DFT results

r2SCAN+U shifted to the HSE06 gap run on Li2Ni(PO4)F (Pnma) finished: long-wavelength refractive index = 1.63, high-frequency dielectric constant = 2.65, n(589 nm) = 1.64, double refraction at long wavelengths = 0.002, 589 nm birefringence = 0.003, Abbe number Vd = 67